Simulation summary

Within the study of a defect in DD-RSH-CAM (with r2SCAN+rVV10's lattice and size correction), H(i) in AlSbO4 (Pna21, orthorhombic) is found to have a DD-RSH-CAM formation energy of H_i⁺ at the VBM referenced to H2 gas of -3.57 eV.